{"formula": "La-Pt-Au compound La4Pt3Au", "sg": "Pmm2", "case": "neutral vacancy on the La sublattice (next to 2 Au and 5 Pt), relative to the pure elements, supercell of 32 atoms", "xc": "r²SCAN+SOC", "remark": "doubtful: it includes the strain energy of another functional's geometry", "defect formation energy [eV]": 3.40}
{"formula": "hexagonal Ga2S3", "case": "Ga-site Sb (site 1 of 2), 1-in-12 replacement", "experiment": "undoped Ga2S3 (Cc): band gap = 3.2 eV", "xc": "DD-r²SCANH", "theoretical largest spacing between adjacent energy levels near the Fermi level [eV]": 3.176, "theoretical energy gap between occupied and unoccupied states [eV]": 3.176}
{"formula": "Y3NiIn5", "case": "(10-10) film, about 13 Å thick (on the ordered crystal's own axes), with Ga for the outermost In", "xc": "HSE06", "N(E) within ~0.2 eV of EF [states/eV per atom]": 0.385}
{"formula": "TiAlNb2C4", "sg": "C2/m", "case": "(010) surface, 7.7 Å film", "xc": "HSE12s", "remark": "doubtful: it includes the strain energy of another functional's geometry", "specific surface energy [J/m2]": 3.57}
{"formula": "yttrium scandium oxide (YScO2)", "sg": "R-3m", "case": "Sc-site Bi, 1-in-7 replacement", "xc": "r²SCAN+rVV10", "remark": "doubtful", "total spin magnetic moment of the cell [Bohr magnetons]": 0.214, "max. atomic spin moment ms [Bohr magnetons]": 0.009}
{"formula": "Mn3Se4Te2", "sg": "P3m1", "case": "Se-site S (site 3 of 4), 1-in-16 replacement", "xc": "r²SCAN+rVV10", "a-axis length [Å]": 3.660, "unit-cell parameter c [Å]": 17.42, "average nearest-neighbor distance at the 3-coordinate dopant site [Å]": 2.392, "relative variation of the volume per atom [%]": -0.607}
{"formula": "lanthanum cobalt rhodium oxide (La2CoRhO6)", "sg": "R-3", "case": "(11-20) surface, 8.4-Å-thick slab", "xc": "PET-OMat-S (machine-learned potential)", "specific surface energy [J/m2]": 0.96}
{"formula": "Pd2AsSe", "sg": "P21/c", "case": "(001) surface, 11.4-Å-thick slab", "xc": "AM05", "remark": "doubtful: it includes the strain energy of another functional's geometry", "specific surface energy [J/m2]": 0.94}
{"formula": "magnesium cadmium zinc telluride (Mg2Cd3ZnTe6)", "sg": "Cm", "case": "neutral antisite Zn on the Mg sublattice (site 2 of 2), relative to the pure elements, supercell of 36 atoms", "xc": "r²SCAN+D3(BJ)-ATM", "defect formation energy [eV]": 1.09}
{"formula": "Mg-Y-Au compound MgYAu2", "sg": "P63/mmc", "case": "(10-10) surface, 8.0-Å-thick slab", "xc": "HSE06", "electron work function [eV]": 3.81}
{"formula": "Bi2Sb4SeTe8", "sg": "Cm", "xc": "HSE06+D3", "theoretical minimum direct band gap [eV]": 0.630}
{"formula": "cesium rubidium bromide (CsRb4Br5)", "sg": "I4/mmm", "case": "(110) surface, 6.9-Å-thick slab", "xc": "mBEEF", "ionisation energy [eV]": 6.20}
{"formula": "Ti-Ni-Ag compound Ti2Ni2Ag", "sg": "P4/mbm", "case": "Ti-site Zr, 1-in-12 replacement", "xc": "r²SCAN+SOC", "N(E) within ~0.4 eV of EF [states/eV per atom]": 0.750}
{"formula": "Ti-Sn compound Ti5Sn", "case": "(100)-oriented film, thickness ≈ 8 Å, Hf substituted for the outermost Ti", "xc": "BEEF-vdW", "N(E) within ~0.2 eV of EF [states/eV per atom]": 1.109}
{"formula": "zirconium tin platinum selenide (ZrSnPt3Se10)", "sg": "P3m1", "case": "Se-site As (site 7 of 10), 1-in-30 replacement", "xc": "vdW-DF2", "N(E) within ~0.4 eV of EF [states/eV per atom]": 0.257}
{"formula": "barium calcium tantalum oxide (BaCaTa2O6)", "sg": "P4/mmm", "case": "neutral vacancy on the O sublattice (2-fold site), relative to the pure elements, supercell of 30 atoms", "xc": "PBEsol", "remark": "doubtful: a label or description may not fit the structure that was computed", "defect formation energy [eV]": 5.37}
{"formula": "CaMn4Ge6", "sg": "I-42m", "case": "(001) surface, 4.4 Å film", "xc": "HSE06", "net magnetization [μB/atom]": 1.39}
{"formula": "Hf-Pd-Ga compound HfPdGa2", "sg": "Pnma", "case": "(100) surface, 6.5-Å-thick slab", "xc": "r²SCAN", "electron work function [eV]": 4.41}
{"formula": "barium magnesium bismuth hydride (BaMgBiH)", "sg": "P3m1", "xc": "evGW0@r²SCAN", "theoretical largest spacing between adjacent energy levels near the Fermi level [eV]": 2.268, "theoretical energy gap between occupied and unoccupied states [eV]": 2.268}
{"formula": "Nb4ZnSnC2", "sg": "P-6m2", "case": "(11-20) surface, 4.8 Å film", "xc": "HSE06", "electron work function [eV]": 3.92}
{"formula": "Ta-Nb-Au compound TaNbAu", "sg": "P4/nmm", "xc": "r²SCAN", "volume [Å^3/atom]": 17.7}
{"formula": "mercury zinc oxide (HgZn3O4)", "sg": "Pmn21", "case": "Hg-site Bi, 1-in-4 replacement", "xc": "r²SCAN", "theoretical largest spacing between adjacent energy levels near the Fermi level [eV]": 0.824, "theoretical energy gap between occupied and unoccupied states [eV]": 0.000}
{"formula": "Cu2ZnGeS2Te2", "sg": "Fmm2", "case": "Ge-site Al, 1-in-4 replacement", "xc": "r²SCAN", "N(E) within ~0.4 eV of EF [states/eV per atom]": 0.166}
{"formula": "Ti3Ir2CuGaAl2", "sg": "Amm2", "case": "(010) surface, 18.6 Å film", "xc": "vdW-DF-C09", "N(E) within ~0.2 eV of EF [states/eV per atom]": 0.580}
{"formula": "In3Ga2P2Sb3", "sg": "R3m", "case": "(11-20) surface, 4.3-Å-thick slab", "xc": "PBEsol", "E_vac − E_CBM [eV]": 3.77}
{"formula": "Ti-Cu-Zn compound Ti6CuZn", "sg": "P4/mmm", "case": "neutral N in an interstitial position, relative to the pure elements, supercell of 32 atoms", "xc": "PET-OMat-S (machine-learned potential)", "defect formation energy [eV]": -2.44}
{"formula": "PbCO2Cl", "sg": "C2/m", "case": "(110) surface, 16.6 Å film", "xc": "TASK", "E_vac − E_CBM [eV]": 2.66}
{"formula": "Rb2AgBr3Cl", "sg": "Amm2", "case": "Cl-site Se, Se doping level: 12.5%", "xc": "r²SCAN", "N(E) within ~0.4 eV of EF [states/eV per atom]": 0.287}
{"formula": "HgSbTeI", "sg": "Cm", "xc": "PET-OMat-S (machine-learned potential)", "Hill shear modulus [GPa]": 8.02, "Young's modulus (Voigt–Reuss–Hill average) [GPa]": 20.19, "Poisson's ratio from the Hill-averaged bulk and shear moduli": 0.259, "speed of sound (longitudinal, polycrystalline) [km/s]": 1.994, "aggregate shear-wave velocity VS [km/s]": 1.138, "ΘD (elastic) [K]": 111.3}
{"formula": "Zr-Ru-Ga compound Zr2RuGa3", "sg": "P63/mmc", "case": "neutral antisite Ru on the Zr sublattice, relative to the pure elements, supercell of 36 atoms", "xc": "r²SCAN+SOC", "remark": "doubtful: it includes the strain energy of another functional's geometry", "defect formation energy [eV]": 0.64}
{"formula": "lead tin selenide (PbSnSe3)", "sg": "C2", "xc": "r²SCAN", "N(E) within ~0.4 eV of EF [states/eV per atom]": 0.225}
{"formula": "Ta-Ir compound TaIr", "sg": "P4/mmm", "case": "(110) surface, 10.1-Å-thick slab", "xc": "PET-OMat-S (machine-learned potential)", "specific surface energy [J/m2]": 2.75}